Computed values

ThGe2 (Cmcm, no. 63), point defect V_Ge^{0}, 4c site (0, 0.75, 0.25), under Ge-rich conditions by r2SCAN → unrelaxed formation energy 1.62 eV
GdIrCl6 (C2, no. 5) by r²SCAN+rVV10 → layer electron affinity 4.28 eV, layer net moment 7 μB per formula unit, layer thickness between outermost nuclei 2.87 Å, layer spacing in the crystal 5.89 Å, shortest contact between layers 3.54 Å